First-principles data

harmonic transition-state theory on rev-vdW-DF2 gives decomposition of surface-bound Ti(C$_{6}$H$_{6}$) to Ti* and C$_{6}$H$_{6}$* on Si/Ti-terminated Ti$_{5}$Si$_{3}$ (0001) (remark: this method missed its lab check on barriers; the program warned about an electronic state) a log10 k$_{fwd}$ (s⁻¹) at 200 °C of 3.0, a log10 k$_{fwd}$ (s⁻¹) at 300 °C of 4.7, a log10 k$_{fwd}$ (s⁻¹) at 400 °C of 5.9 and a lg(k$_{rev}$/s⁻¹) at 300 °C, site-normalised, unit coverages of 8.2.